{"compound": "slab model of the orthorhombic Pca21 ZrO2 (001) surface (free-standing, 6 cation layers)", "system": "polar axis along c, N-for-O substitution on the positive face and H⁺ adsorption on the negative face, 1 of each per 27 Å² cell", "method": "HSE06 on r²SCAN+rVV10 geometries", "remark": "not checked against measurements; rough, as the bare film leaves this phase", "E(modified film + released H2O) − E(bare film + consumed NH3), per pair of charges added to the faces [eV]": 2.916}
{"compound": "slab model of the orthorhombic Pca21 Hf0.5Zr0.5O2 (011) surface (free-standing, 8 cation layers)", "system": "polarization parallel to c, Hf and Zr on alternate planes, -1.5% in-plane biaxial strain, 1 × (OH⁻ added at the polarization's positive face, H⁺ added at its negative face) per 36 Å² cell", "method": "r²SCAN on r²SCAN+rVV10 geometries", "remark": "not checked against measurements; the bare film is only metastable", "reaction energy relative to the bare film per pair of charges added to the surfaces, with uptake of H2O (negative if favorable) [eV]": -3.107}
{"compound": "free-standing HfO2 slab (parent phase: monoclinic P21/c, orientation: (001), cation layers: 2)", "system": "2 H2O adsorbed on each surface per 26 Å² cell", "method": "HSE06 on r²SCAN+rVV10 geometries", "remark": "the same calculation in r2SCAN+rVV10 missed its lab check; the bare film is only metastable", "binding energy per adsorbed H2O relative to the pristine film (negative for favorable binding) [eV]": -1.499}